DFT results

ilmenite-type lithium metaniobate by HSE06@PBE -> theoretical electronic band gap 5.91 eV [measured: LiNbO3 (R3c): band gap 4.19 eV (ultraviolet reflectivity)]
hexagonal molybdenum monoarsenide (P6_3/mmc) by optB88-vdW -> volume 16.4 Å³ per atom
monoclinic V3Cu3AlO8 (vanadium copper aluminum oxide) (C2/m) by PBE+U -> unit-cell edge length a 11.00 Å, cell length b 7.320 Å, cell parameter along the c axis 6.025 Å, conventional unit cell angle β 121.5 °
TaS2 (R-3m), -1.5% biaxial strain in the (0001) plane by vdW-DF-C09 -> density of states N(E) averaged over approximately E_F ± 0.2 eV 0.447 states/eV per atom, energy difference ΔE with respect to the unstrained lattice 5.404 meV per atom, mean in-plane stress σ_∥ (positive = tensile) -3.312 GPa